Simulation summary

Q: What does DFT-HSE06 give for Rb2MnF5 [P4/mmm, No. 123] (remark: not the ground state)?
A: The ΔEf is -2.89 eV/atom.

Task: estimate the DFT-PBEsol result for Zn6SnO8 [Fm-3m, No. 225].
Answer: ΔEf -1.41 eV/atom

Task: estimate the DFT (LDA) result for Hf2Cu2GeSiBiSb [I212121, No. 24] (remark: doubtful: it includes the strain energy of another functional's geometry).
Answer: ΔEf -0.19 eV/atom

Q: What does DFT-PBEsol give for TaNbP2 [C2]?
A: The ΔEf is -1.06 eV/atom.

Task: estimate the MACE-MPA-0 (machine-learned potential) result for Ru4CoIr7 [C2, No. 5].
Answer: ΔEf 0.00 eV/atom

Q: What does optPBE-vdW give for BaW3Se3 [P63/m]?
A: The ΔEf is -0.62 eV/atom.

Task: estimate the DFT-PBEsol result for ScSnO2 [R-3m, No. 166].
Answer: ΔEf -2.53 eV/atom

Q: What does rMS-RPBEl give for CaCu4Zn4 [I4/m, No. 87] (remark: doubtful: it includes the strain energy of another functional's geometry)?
A: The ΔEf is -0.09 eV/atom.

Task: estimate the DFT-r2SCAN result for BaEuCu2Ga4 [Amm2, No. 38].
Answer: ΔEf -0.41 eV/atom

Task: estimate the DFT-r2SCAN result for ZrNb3Fe4P4 [Pm, No. 6].
Answer: ΔEf -0.83 eV/atom

Q: What does DFT-HSE06 give for CuCo2As2O8 [P-1, No. 2]?
A: The ΔEf is -1.35 eV/atom.

Q: What does BLYP give for Ni2CuIn [I-4m2, No. 119] (remark: doubtful: it includes the strain energy of another functional's geometry)?
A: The ΔEf is 0.08 eV/atom.